Crystal, Symmetry, System, Functional, Electron work function [eV]
Ir5Sc2GeB2(1 1 1) slab, P4/mbm, -, r²SCAN, 4.01
AuLaSb2(1 0 1) slab, P4/nmm, -, r²SCAN+rVV10, 4.29
MoUC2(1 1 1) slab, Pnma, -, r²SCAN, 3.52
TcMoHf(0 0 1) slab, Cmcm, -, r²SCAN, 4.40
Cu4NaSb2(0001) slab, R-3m, -, r²SCAN, 2.01
In5Pb, Cmmm, (010) surface, r²SCAN, 4.09
ZnNb4Si(1 0 1) slab, P4/mcc, -, r²SCAN, 4.02
Ru3CeB2(11-21) slab, P6/mmm, -, r²SCAN, 3.84